At the WC level, CoGa2 (space group P4/mmm) shows a N(E) within ~0.2 eV of EF of 0.549 states/eV per atom and an average Fermi velocity of 5.331 10⁵ m/s.